{"compound": "Ga4BP4Sb", "space_group": "R3m", "method": "r²SCAN", "density of states within about 0.2 eV of the Fermi level [states/eV per atom]": 0.075}